Computed values

Crystal  Space group  System  Functional  Remark  Result  observed
monoclinic CaNbVO6  No. 8  -  r²SCAN+rVV10  -  lowest photon energy hν with α ≥ 10 μm⁻¹ 3.073 eV; reflectance at 589 nm 17.12 %; real refractive index (589 nm) 2.412; optical extinction coefficient at a wavelength of 589 nm 0.000; real refractive index (193 nm) 2.031; optical extinction coefficient at a wavelength of 193 nm 1.254  -
monoclinic YScSe2O6F2  No. 6  ε_biax = +1.6% in the (010) plane  r²SCAN  -  theoretical band-gap energy 4.21 eV  -
Cu2ZnPbS4  P-42m  -  GGA-PBEsol  -  near-Fermi-level density of states (DOS, window half-width ≈ 0.2 eV) 0.253 states/eV per atom  -
ZnO  P3m1  -  r²SCAN+D3(BJ)  -  me* 0.18 m_e  ZnO (hexagonal (C6v), P63mc): electron mass = 0.28 m_e (single crystal)
trigonal HfTiS2Se2  No. 164  -  HSE06+D3(BJ)  doubtful  theoretical band-gap energy 0.25 eV  -
LaPt4NiGa2  R-3m  -  vdW-DF2  -  volume per atom 19.4 Å^3/atom  -
Zr3Ir2PdAl3  P-62m  -  GGA-PBEsol  -  near-Fermi-level density of states (DOS, window half-width ≈ 0.2 eV) 0.425 states/eV per atom  -
CClN  I4mm  -  PET-MAD-S 1.6+D3(BJ) (machine-learned potential)  -  enthalpy of formation 0.29 eV/atom  -
trigonal B2PSb  No. 156  -  GGA-PBEsol  -  Hill shear modulus 104.9 GPa; VRH Young's modulus 247.7 GPa; elastic stiffness c11 274.0 GPa; elastic stiffness c12 69.60 GPa; elastic stiffness c13 30.82 GPa; elastic stiffness c33 353.7 GPa  -
cubic BaSrNiSbO6  No. 216  ε_biax = +1% in the (001) plane  GGA-PBEsol  -  elastic strain energy 2.036 meV atom⁻¹; avg. in-plane stress (+ = tension) 2.865 GPa  -
rhombohedral Lu2Te3  No. 166  -  HSE06+D3(BJ)  -  theoretical minimum direct band gap 2.260 eV; median optical excitation energy 4.699 eV  -
orthorhombic CaCu2O3  No. 65  -  MACE-MPA-0 (machine-learned potential)  without LO-TO splitting  top zone-centre optical mode 564 1/cm  -
hexagonal MoNi7  No. 187  ε_biax = +1% in the (0001) plane  LDA  -  near-Fermi-level density of states (DOS, window half-width ≈ 0.2 eV) 1.113 states/eV per atom; elastic strain energy 3.168 meV atom⁻¹; avg. in-plane stress (+ = tension) 4.604 GPa  -
triclinic C16H4Cl4N4  No. 2  ε_biax = +1% in the (001) plane  LDA  -  theoretical band-gap energy 1.56 eV  -
hexagonal CsBrF2  No. 194  -  r²SCAN  doubtful  mh* (harmonic average over directions) 3.532 m_e  -
rhombohedral GaAl4P2As3  No. 160  -  PET-OMat-S (machine-learned potential)  -  enthalpy of formation -0.50 eV/atom  -